tetragonal Mg₄Y₃Ca (P4/mmm); r²SCAN; enthalpy of formation -0.1 eV atom⁻¹
orthorhombic K₂Mn₃(SO₄)₃(OH)₂·2H₂O (Cmc2₁); r²SCAN+U shifted to the HSE06 gap; refractive index n_a at 589 nm 1.61; n (E ∥ b, λ = 589 nm) 1.60; refractive index for 589 nm light polarised parallel to the c-axis 1.61
La2H2TeS (P-3m1); HSE06; calculated bandgap energy 2.5 eV
V3O3(PO4) (R3m); r²SCAN+U; effective density of states for holes at T = 300 K 2.5e+20 per cm³; separation of the two highest valence bands in the VBM spin channel 0.00 eV; absolute energy difference between the majority- and minority-spin VBMs 2.51 eV
orthorhombic Au₅Ca₂Si₃ (Cmc2₁); r²SCAN; mean Bader effective charge Q_B of Ca 1.43 e; mean Bader effective charge Q_B of Au -0.83 e; mean Bader effective charge Q_B of Si 0.43 e
monoclinic Ga₂Eu₃As₄ (C2/c); HSE06; calculated bandgap energy 0.6 eV
hexagonal Au₆K₄S₅ (P6̄2c); HSE06; calculated E_g (direct) 2.29 eV; calculated band gap with SOC 2.17 eV; calculated lowest direct energy gap with spin–orbit effects 2.17 eV
monoclinic Sn₄Pd₃Rh (Pm); r²SCAN; unscreened free-carrier plasma energy ħω_p 4.42 eV; minimum principal-axis bare plasma energy ħω_p,min 3.48 eV; energy of the lowest-lying plasmon 15.20 eV; solar absorptance at zero transmittance 43 %; T_lum (film thickness 10 nm) 21 %; hyperbolic bandwidth 0.00 eV
ZnInGa6 (P4/mmm); r²SCAN; resistivity–mean free path product along the worst axis 8.02 ×10⁻¹⁶ Ω m²
orthorhombic Tl₃Al₂P₃O₁₂ (Pnma); r²SCAN; m_h* (∥ a) 1.9 m₀; hole eff. mass (b direction) 16 m₀; c-axis hole mass m_h,c 40 m₀
tetragonal InZnNb₂ (P4/mmm); r²SCAN; enthalpy of formation -0.1 eV atom⁻¹
CaAt2 (P-3m1); r²SCAN+rVV10; energy above the ground-state hull 0.0 meV atom⁻¹; crystal density 5.92 g cm⁻³; formation energy per atom including spin-orbit coupling -1.433 eV atom⁻¹
tetragonal AuPd₃Ca₂As₄ (P4̄m2); r²SCAN; resistivity–mean free path product along the worst axis 39.8 ×10⁻¹⁶ Ω m²
AuSO4 (P-1); r²SCAN+rVV10; electron effective mass m* 6.30 m₀
InTiVBr6 (C2); r²SCAN+U+rVV10; Ti atomic magnetic moment μ(Ti) 0.93 μB; V atomic magnetic moment μ(V) 2.57 μB
tetragonal LaCa₄Te₅ (I4/mmm); r²SCAN+rVV10; D(E_F) 0.19 per eV per atom
rhombohedral Tm₃NdLi₄Se₈ (R3̄m); r²SCAN; volume per atom 23 Å^3/atom
cubic NpInRb₂O₆ (Fm3̄m); r²SCAN; maximum oxygen nuclear quadrupole resonance (NQR) frequency 1.29 MHz
orthorhombic PtNaCsP₂ (Cmcm); r²SCAN+rVV10; volume per atom 25 Å^3/atom
La2AgAu3 (Imm2); r²SCAN; interband part of Im ε(ω) at a photon energy of 3 eV 4.9; interband part of Im ε(ω) at a photon energy of 5 eV 8.1
rhombohedral Ga₃Ru₄Zr (R3̄m); r²SCAN; resistivity–mean free path product along the worst axis 13.6 ×10⁻¹⁶ Ω m²
orthorhombic RuPd₂Se₂ (Ibam); r²SCAN; principal EFG component V_zz at the Ru site -3.27 ×10²¹ V/m²; η_Q(Ru) 0.14; abs(C_Q) for Ru 36.3 MHz; maximum ruthenium nuclear quadrupole resonance (NQR) frequency 10.9 MHz; principal EFG component V_zz at the Se site -5.26 ×10²¹ V/m²; η_Q(Se) 0.06
trigonal In₂Nb₃ZrC₂ (P3m1); r²SCAN; volume-specific absorption cross-section σ_abs/V of a small sphere in H₂O (400–700 nm) 11 μm²/μm³; volume-specific absorption cross-section σ_abs/V of a small sphere in H₂O (700–1350 nm) 5.3 μm²/μm³
Pd5Ag2Au5 (C2/m); r²SCAN; interband part of Im ε(ω) at a photon energy of 0.5 eV 30; interband part of Im ε(ω) at a photon energy of 0.75 eV 23; interband part of Im ε(ω) at a photon energy of 1 eV 27; interband part of Im ε(ω) at a photon energy of 1.25 eV 24; interband part of Im ε(ω) at a photon energy of 1.5 eV 20; interband part of Im ε(ω) at a photon energy of 2 eV 15